DFT results

Formula & Space group & Method & Remark & Result \\
\hline
indium chromium telluride In₂CrTe₄ & C2/m & HSE06+D3 & - & volume 31.2 Å³ per atom \\
CdZn3S4 & P-43m & the Wannier-Mott model (on r2SCAN's masses and permittivity) & by the Wannier-Mott model & calculated binding energy of the exciton that the optical gap counts 0.06 eV \\